{"compound": "RhSnY", "space_group": "P6̄2m", "method": "r²SCAN", "bulk modulus [GPa]": 116}